Calculated properties

W diffusion along the Σ3 (112)[1-10] symmetric tilt grain boundary in bcc Mo
functional: PBEsol
remark: the same calculation in r2SCAN missed its lab check
segregation energy, E_seg, with respect to the most stable bulk site in Mo (negative for attraction): 0.01 eV